r2SCAN+rVV10 run on Sr2TeI2 (P-3m1), -1% biaxial strain in the (0001) plane finished: volume per atom = 41.8 Å^3/atom
HSE06 run on TiTaNbIr (F-43m), -1.5% biaxial strain in the (001) plane, other dimensions held finished: calculated electronic band gap = 0.00 eV
r²SCAN run on ScAl2N3 (I-4m2), at 5 GPa (remark: without LO-TO splitting) finished: maximum zone-center phonon frequency (no LO-TO splitting) = 786 cm⁻¹
PBEsol run on Ti4RuIrSi4 (C2/m) finished: volume per atom = 14.5 Å^3/atom
optB86b-vdW run on ZrSnSSe3 (Cm) (remark: doubtful: it includes the strain energy of another functional's geometry) finished: E_f = -0.94 eV atom⁻¹
PET-OMat-S (machine-learned potential) run on Cd2Pb2AsP2Sb (C2) finished: shear modulus (VRH average) = 16.49 GPa, Young's modulus E in the Hill approximation = 43.63 GPa, VRH Poisson's ratio = 0.323, longitudinal wave speed cL in a polycrystal = 3.237 km/s, S-wave velocity of the polycrystalline material = 1.656 km/s, θD from the mean sound velocity = 175.8 K
optB88-vdW run on Cd3TeS2 (C2) finished: volume per atom = 25.8 Å^3/atom
HISS run on HfMoSi (Ima2) finished: calculated electronic band gap = 0.00 eV
SevenNet-0 (machine-learned potential) run on Y3O (P6322) finished: E_f = -1.42 eV atom⁻¹
r²SCAN run on Ti3InN (Pm-3m), +2% biaxial strain in the (001) plane finished: density ρ = 6.136 g cm⁻³, average nearest-neighbor distance ⟨dNN⟩ = 2.252 Å, minimum distance from N to its nearest neighbors = 2.027 Å, d_max from N to its first coordination shell = 2.132 Å, strain perpendicular to the (001) plane = -3.048 % [expt.: unstrained Ti3InN (cubic, Pm-3m): density 6.15 g/cm³ (X-ray density)]
HSE12 run on Sn2GeSi9 (P3m1) finished: volume per atom = 22.4 Å^3/atom
HSE06 run on HfMoTi2Si4 (Pm) finished: volume per atom = 14.9 Å^3/atom
PET-OMat-S (machine-learned potential) run on LiScSn2O6 (R3), +2.4% uniaxial strain along [0001] finished: strain energy Es = 3.725 meV per atom, σ_uniaxial (tensile > 0) = 4.163 GPa
rVV10 run on CrRh3 (Pm-3m) finished: softest optical mode frequency at q = 0 (negative if unstable) = 159.0 cm⁻¹
PBEsol run on Cd4SnSSe4 (R3m) (remark: without LO-TO splitting) finished: maximum zone-center phonon frequency (no LO-TO splitting) = 215 cm⁻¹
r²SCAN run on Mg3Hf4Zr2 (P-1), at 2 GPa finished: calculated electronic band gap = 0.00 eV